{"formula": "α-cristobalite SiO₂(101) slab bearing 4.9 single silanols (≡Si-OH) per square nanometer of surface", "case": "band of the C-H stretch of CH2 bonded to C and N (the higher in wavenumber of 2 such; one mode per cell) at the reacting site after the step O-H* + SiMe3(NEt2) → O-SiMe2(NEt2)* + CH4, computational cell 1.6 nm² in area", "xc": "PBEsol", "remark": "the product may have lower forms", "avg. bond length (stretching bonds) [Å]": 1.106}